Calculated properties

Crystal & System & Method & Remark & Result \\
\hline
Bi at the Σ9 (221)[1-10] symmetric tilt grain boundary in bcc Mo & substituting for Mo 0.8 Å from the boundary plane, one solute atom per 0.89 nm² & r2SCAN & this method missed its lab check & E_seg vs. substitutional solute in bulk Mo (E_seg < 0: segregation favored) -1.22 eV \\
S solute at the Mo(110)∥BLG coincidence-lattice interface & most stable interstitial site, one solute atom per 1.12 nm², matched at 16:22 surface cells, rotated by 6.2°, graphene strained by -0.1% and -2.6% & r²SCAN+rVV10 & not checked against measurements; an idealized interface, with no sites tried inside the graphene & E_seg vs. substitutional solute in bulk Mo (E_seg < 0: segregation favored) -1.09 eV \\
Mg at the Mo(110)/Si-terminated 3C-SiC(111) coincidence interface & 0.84 nm² of interface per solute atom, surface cell ratio 6:5, relative rotation 19.5°, residual SiC strain 2.3% / 0.2% & PBEsol & not checked against measurements; an idealized interface, with no sites tried inside the SiC & segregation energy at the most stable site, relative to a substitutional site in bulk Mo (negative = favorable segregation) -0.58 eV \\
interfacial Pb at coincident Mo(001)/TiN(001) & substitutional at the most loosely packed Mo site, 0.79 nm² per solute, 8:9 supercell matching, rotation 45°, in-plane strain in TiN of -0.7% and -0.7% & r2SCAN & not checked against measurements; an idealized interface, with no sites tried inside the TiN & E_seg vs. substitutional solute in bulk Mo (E_seg < 0: segregation favored) -0.69 eV \\